Calculated properties

Task: estimate the rev-vdW-DF2 result for the band of the bend of OH bonded to Ga and W (the lower in wavenumber of 2 such; one mode per cell) at the reacting site before the step O-WF5* + H2O → O-WF4(OH)* + HF (earlier: WF6 binds at O-H and loses F as HF) on amorphous InGaZnO4 surface carrying 6.9 × 10¹⁴ OH/cm² (slab model with a cell area of 1.2 nm²) (remark: such values missed their lab check in r2SCAN+rVV10; one small patch, and a learned potential made the glass).
Answer: ν̃_harm 661 cm-1

Q: What does r²SCAN give for V_Se–H_i in zinc-blende ZnSe (charge -1, C2v symmetry, local vibrational mode: the 3rd highest of 3, a bend or wag of H across its bonds to Zn and Zn) (remark: the cell may be too small)?
A: The ν_harm is 581 cm-1, the harmonic mode frequency ω (64-site supercell, Brillouin zone sampled at one point) is 573 cm-1 and the harmonic vibrational frequency of the deuterated defect (H → D) is 414 cm-1.

Task: estimate the result of a mean-field microkinetic model on r2SCAN+rVV10//rev-vdW-DF2 (worse than guessing on published processes) for a three-step thermal ALD process for MoSi2 with a MoOCl4 dose, a Si2Cl6 dose and a H2 dose, in that order, on Mo/Si-terminated tetragonal MoSi2(110) (doses: 10 Pa for 2 s then 100 Pa for 10 s then 100 Pa for 10 s, with 5 s purges) (remark: this model missed its lab check; some by-products' volatility is assumed; no growth of MoSi2, with solid SiO2 favoured; that may be false, as this functional puts deposition too far uphill).
Answer: net areal density of Mo atoms added per cycle at 400 °C 0.00 atoms/nm² and net areal density of Si atoms added per cycle at 400 °C 0.00 atoms/nm²

Q: What does HSE give for Ga_Sn–H_i in rutile SnO2 (charge +1, spin 1/2, about C1 symmetry, nucleus: Sn with 6 O at 2.03 to 2.22 Å, 4.9 Å from the atom with the most spin)?
A: The atomic spin population (Voronoi partitioning) is 0.000 electrons.

Task: estimate the harmonic transition-state theory on rev-vdW-DF2 result for cod* -> cyclo[CH2CH2CHCHCH2CHCHCH]* + H* on rhodium (100) (cod: 1,5-cyclooctadiene) (remark: this method missed its lab check on barriers).
Answer: log10 of the rate constant of the forward reaction in s⁻¹ at 200 °C 12.2, log10 of the rate constant of the forward reaction in s⁻¹ at 300 °C 12.3, log10 of the rate constant of the forward reaction in s⁻¹ at 400 °C 12.3, log10 of the reverse reaction rate per site in s⁻¹ at unit coverages and 300 °C 6.6 and reactive sticking coefficient at 300 °C (log10) 0.0

Task: estimate the r²SCAN result for an In atom (bonded to 6 O; 3.61 Å from the defect) at an O vacancy holding one H (charge -1; as H on metal; the missing O was bonded to 1 In, 1 Ga and 1 Zn; nearest metals Zn at 1.5 Å, In at 2.1 Å, Ga at 2.5 Å, Zn at 3.3 Å and Zn at 3.4 Å) in amorphous 5:1:3 indium-gallium-zinc oxide (remark: not checked against measurements; a learned potential made the glass; it may ionize in a larger cell; metals trap two of the electrons, and in HSE06 such forms are almost never as stable as charge +1; without the cell's charged background, about 0.2 eV higher per unit of positive charge; with the core hole its sign may differ).
Answer: initial-state In 1s binding energy relative to the average for indium in the defect-free film -0.77 eV and initial-state In 1s core-level binding energy shift relative to the same atom in the defect-free structure -0.29 eV

Task: estimate the RPBE//r2SCAN+rVV10 result for the etch reaction InF3(s) + 3 Htfac(g) → In(tfac)3(g) + 3 HF(g) (tfac = trifluoroacetylacetonate) of bulk InF3 in R-3c (remark: only r2SCAN+rVV10 has a lab check's verdict).
Answer: overall reaction energy per atom removed 1.30 eV

Task: estimate the HSE result for Ru on Ti's site in tetragonal SrTiO3 in I4/mcm (net spin 2 μB at charge +2 and 3 μB at charge +1) (remark: depends on the cell's size; may include a distortion of the host itself; such values missed their lab check).
Answer: full width at half maximum of the emission band at 0 K for electron capture at charge +2 0.53 eV

Q: What does RPBE//rev-vdW-DF2 give for Al(CH3)3I(ads) → Al(CH3)3(ads) + I(ads) on Al3Ta(110) (Al termination, C precoverage 8.6 nm⁻²) (periodic surface cell of 1.4 square nanometres) (remark: the surface itself rearranges; the layer rearranges into a lower form than its reference; an adsorbate has partly split; the layer has a lower arrangement that the search missed; counts from the reactant's rearranged layer; may include a further rebuilding of the surface; the saddle is mainly another motion than the bond's breaking)?
A: The activation barrier relative to the adsorbed reactant is 0.14 eV.

Task: estimate the ωB97M-V/SMD//B3LYP-D4 result for the second intermediate in the aqueous cleavage of the Si-O bond of Si(CH3)2(OH)-OSiH3 (a cluster model of a low-k organosilicate) by H2PO4⁻ (3 further explicit waters, etchant at 1 mol/L, associative path; at this point: adduct).
Answer: Si-O Wiberg bond order (bond to the leaving group) 0.54, IAO-derived charge of the silicon center 1.65 e and IAO charge on the leaving O -1.02 e

Q: What does r2SCAN+rVV10 give for a vacuum-separated ZrO2 (100) slab containing 6 cation planes and constructed from the non-centrosymmetric orthorhombic structure (space group Pca2_1) (polar along c, 1×2 lateral cell, bare faces, Al–F co-doping (1 Al for Zr, 1 F for O) per 51 Å², at the outermost cation layer) (remark: not checked against measurements; the doped film is only metastable; the k-mesh can miss a band edge)?
A: The depth of the valence band maximum below the vacuum level of the face near the dopants is 8.38 eV, the energy from the valence band maximum to the vacuum level at the far face is 7.59 eV, the χ (dopant-side surface) is 4.36 eV, the electron affinity of the far surface is 3.57 eV and the calculated VBM–CBM gap (counting any surface states) is 4.02 eV.

Task: estimate the DLPNO-CCSD(T)/CBS//B3LYP-D4 plus ωB97M-V/SMD solvation with no outer waters and a literature proton hydration energy result for the aqueous equilibrium [Au(C2H9N2)(OH)]⁺ ⇌ [Au(C2H8N2)(OH)] + H⁺ (ligand, in any protonation state: ethylenediamine) (remark: the same calculation in ωB97M-V/SMD missed its lab check; the method's mean absolute error on like measurements is 4.4 log units).
Answer: negative base-10 logarithm of the acid dissociation constant at 25 °C 7.9

Task: estimate the HSE06 ΔSCF on r2SCAN+rVV10 geometries result for an N atom (bonded to 2 C and Si) of intact adsorbed SiH(NMe2)3 on fluorinated m-HfO2(-111) at a coverage of 18.3 F atoms nm⁻² (coverage = 0.76/nm2) (remark: not checked against measurements; the surface is metastable, as it has a lower form; a bond of the surface opens).
Answer: N 1s XPS chemical shift vs. gas-phase SiH[N(CH3)2]3 (N bonded to 2 C and Si) 2.99 eV

Q: What does rev-vdW-DF2 give for the reaction HfH(cyclo[CCHCHCHCH])CpCl* → HfHCpCl* + cyclo[CCHCHCHCH]* on Hf/N-terminated HfN(100)?
A: The Hf–C distance in the transition state, breaking bond is 4.38 Å, the ν‡ (magnitude of the imaginary frequency, fixed slab) is 74 cm-1, the Bader charge on the adsorbate in the transition state (net) is -1.68 e and the zero-point energy contribution to the forward activation barrier is -0.06 eV.

Task: estimate the r2SCAN+rVV10 result for the reaction O-AlMeCl* + NH2 → O-AlCl(CH2)* + NH3 (hydrogen abstraction by a radical; following O-H* + AlMe2Cl → O-AlMeCl* + CH4; the grafted Al is bonded to one O and one OH of the surface) on α-cristobalite SiO2(101) with 4.9 single silanols per nm² (1.63 nm² cell).
Answer: calculated gap between the highest occupied and lowest unoccupied levels of the unreacted thin slab (surface states included) 5.51 eV, calculated thin-slab band gap with surface states for the activated complex 2.31 eV and calculated HOMO–LUMO gap of the thin slab after reaction (including surface states, any gaseous by-product removed) 3.15 eV

Task: estimate the HSE06-D3(BJ)//r2SCAN+rVV10 result for the reaction O-H* + (O)2Zr(NMe2)2* → (O)3Zr(NMe2)* + HNMe2 (later ligand exchange; following O-H* + Zr(NMe2)4 → O-Zr(NMe2)3* + HNMe2 and then O-H* + O-Zr(NMe2)3* → (O)2Zr(NMe2)2* + HNMe2; the grafted Zr is bonded to two O and one OH of the surface) on hydroxylated α-Al2O3(0001), with 15.3 bridging OH per nm² (1.37 nm² cell).
Answer: E_LUMO − E_vac of the slab after reaction, with any gaseous byproduct removed -0.86 eV

Task: estimate the PBEsol on HSE06 geometries result for Si_C–Ti_Si in 4H-SiC (4H polytype, charge +1, spin 1/2, on the quasi-cubic site of C and the quasi-cubic site of Si, about C3v symmetry, nucleus: Si with 4 C at 1.84 to 1.98 Å and 1 Ti at 2.57 Å, 4.62 Å from the atom with the most spin, mean of 3 alike) (remark: the isotropic part lacks core polarization).
Answer: Fermi-contact hyperfine coupling a for silicon-29 -2.04 MHz and anisotropic ²⁹Si hyperfine constant b (A∥ = a + 2b) -3.13 MHz

Task: estimate the PBEsol on rescaled r2SCAN geometries result for an excess bromine atom in a-TiSi (mean across simulation boxes, uncorrected for zero-point motion) (remark: not checked against measurements; a site's energy may be too low, if the glass itself settled; a most stable site has a host atom moved to another place, and a lower one may have been missed; a learned potential made the glass).
Answer: E_sol (most stable site, per atom, vs. Br2 gas) 0.09 eV

Q: What does HSE06 on r2SCAN geometries give for a Zn atom (bonded to 4 O at 1.91 to 2.03 Å) (the higher in coupling of 2 such) in amorphous gallium-zinc oxide (2:1 Ga:Zn) (melt-quench model no. 4, without defects) (remark: such values missed their lab check; a learned potential made the glass)?
A: The nuclear quadrupole coupling constant C_Q of ⁶⁷Zn is 24.2 MHz.

Q: What does ωB97X-D3(BJ) give for the exchange reaction WO2Cl2(g) + GeH4(g) → WH(O)2Cl(g) + GeH3Cl(g)?
A: The d(W–H) of the new bond in the first product is 1.72 Å, the Mayer bond order (MBO) of the newly formed W–H bond in the first product is 0.97, the W Hirshfeld charge (first product) is 0.77 e, the r_Ge–Cl (new bond in product 2) is 2.15 Å, the Mayer bond order between the newly bonded Ge and Cl atoms in the second product is 1.01 and the Hirshfeld atomic charge of Ge in the second reaction product is 0.33 e.

Q: What does r²SCAN give for a Ge dangling bond backed by two Si and one Ge near the interface of SiO2 on relaxed Si0.5Ge0.5(001) (0.5 Å into the Si0.5Ge0.5 from interface 2, total charge 0, reaction: Ge• + H2 → Ge-H + H) (remark: one path at one site in one model; the same calculation in HSE06 missed its lab check)?
A: The E(separated products) − E(separated reactants) is 1.35 eV.

Task: estimate the RPBE//rev-vdW-DF2 result for the reaction Mo(C6H6)(CO)3* + O* → Mo(C6H6)(CO)2* + CO2* on Mo(110) precovered with 9.1 O per nm² (periodic surface cell of 1.75 square nanometres) (remark: the barrier may be far too high, as the path may not begin at the reactant's lowest pose).
Answer: activation energy E_a (reference: reactants adsorbed separately) 4.88 eV

Q: What does DD-r2SCAN give for Sn on In's site next to a vacancy of In in bixbyite In2O3 in Ia-3 (on the In site with 6 O neighbours at a mean 2.18 Å and the In site with 6 O neighbours at a mean 2.19 Å, net spin 2 μB at charge +2 and 1 μB at charge +1) (remark: the host also self-traps holes; such barriers missed their lab check, and real ones can be far lower)?
A: The Marcus barrier for valence-band hole capture by the +1 charge state is 0.00 eV.

Q: What does r2SCAN molecular dynamics give for the recoil ejection of Ir from the surface of clean Ir(111) surface (one trajectory, outermost Ir atom holding 9 Ir-Ir bonds to the surface given 12.25 eV at 25° from the outward surface normal, random unshadowed azimuth, cell area 0.76 nm², T = 0 K)?
A: The maximum attractive force on the departing Ir atom is 3.43 eV/Å, the Ir height change z − z_0 at the peak restoring force is 2.03 Å, the outgoing angle θ_out measured from the normal as the Ir gets clear of the surface is 75 deg, the lateral KE of the ejected Ir as it comes clear is 2.35 eV, the total kinetic energy of the slab atoms at the moment the Ir comes clear is 0.51 eV and the Δr_max of the slab atoms as the ejected Ir comes clear is 0.16 Å.

Q: What does ωB97X-D3(BJ) give for the gas-phase ligand exchange Ti(N(CH3)2)3Cp + Zn(C2H5)2 → Ti(N(CH3)2)2(C2H5)Cp + Zn(N(CH3)2)(C2H5)?
A: The Ti–N interatomic distance for the bond that reacts in the first reactant is 1.91 Å, the Ti-N Mayer BO (reacting bond, reactant 1) is 1.00, the Hirshfeld partial charge on the Ti atom of the first reactant is 0.44 e, the d(Zn–C) of the reacting bond in the second reactant is 1.96 Å, the Zn-C Mayer BO (reacting bond, reactant 2) is 0.97 and the q(Zn) (Hirshfeld, second reactant) is 0.48 e.

Task: estimate the HSE06 on r2SCAN geometries result for an O atom (bonded to 1 In and 2 Zn; 2.71 Å from the defect) at an O vacancy holding one H (charge -1; as H on metal; the missing O was bonded to 3 In and 1 Ga; nearest metals In at 2.0 Å, Ga at 2.1 Å, In at 2.2 Å, In at 2.2 Å and Zn at 3.3 Å) in amorphous 3:1:2 indium-gallium-zinc oxide (remark: such values missed their lab check; a learned potential made the glass; it may ionize in a larger cell; metals trap two of the electrons, and in HSE06 such forms are almost never as stable as charge +1).
Answer: ¹⁷O C_Q 4.28 MHz

Q: What does r²SCAN give for Mn substituting for Si at the coincidence interface of tetragonal MoSi2(110) with Ti-terminated TiN(111) (substituting on the most compressed Si site, one solute atom per 0.71 nm², matched at 4:9 surface cells, rotated by 0.1°, TiN strained by 0.9% and 0.6%) (remark: not checked against measurements; an idealized interface, with no sites tried inside the TiN)?
A: The solute binding energy relative to a substitutional site in bulk MoSi2, negative if bound is 0.01 eV.

Task: estimate the r²SCAN result for Cl bound to the Ir vacancy in IrSi in Pnma, #62 (Cl coordination: 4 Si + 1 Ir).
Answer: minimum Cl-Si distance 2.25 Å, minimum Cl-Ir distance 2.34 Å and off-center displacement of Cl from the vacancy at the nearest ideal Ir site 0.74 Å

Task: estimate the DD-PBE0 on HSE06 geometries result for N_O–Si_La in hexagonal La2O3 (charge +3, spin 1/2, on the O site with 4 La at a mean 2.39 Å, about C1 symmetry, nucleus: La with 7 O at 2.30 to 2.86 Å, 3.63 Å from the atom with the most spin).
Answer: atomic spin population (Voronoi partitioning) 0.003 electrons

Q: What does r2SCAN-D4/SMD//B3LYP-D4 with no outer waters give for the aqueous equilibrium [CoBr(H2O)5]⁺ + Br⁻ ⇌ [CoBr2(H2O)4] + H2O (remark: the same calculation in ωB97M-V/SMD missed its lab check; the method's mean absolute error on like measurements is 10.1 log units)?
A: The log stability constant (log₁₀ K) at 25 °C is 4.8.

Task: estimate the HSE06 on r2SCAN geometries result for an O atom (bonded to 3 In; 2.75 Å from the defect) at interstitial H (charge -1; as H on metal; nearest metals Zn at 1.7 Å, Zn at 2.0 Å, In at 2.4 Å, In at 2.8 Å and Ga at 3.6 Å) in amorphous In-Ga-Zn oxide (In:Ga:Zn = 2:3:1) (remark: such values missed their lab check; a learned potential made the glass; usually not the lowest form at this charge; includes a lasting rearrangement of the glass).
Answer: ¹⁷O C_Q 5.46 MHz

Task: estimate the TASK result for the oxygen vacancy with an added nitrogen atom near the interface of monoclinic HfO2(001) deposited on amorphous SiO2 (distance from interface 1 into the amorphous SiO2: 0.6 Å) (remark: one site in one model; the defect moves or rebonds away from this site; includes a wider rearrangement of the stack; its depth differs with its charge; the same calculation in HSE06 missed its lab check).
Answer: (+2/+1) charge transition level above the VBM of monoclinic HfO2 1.43 eV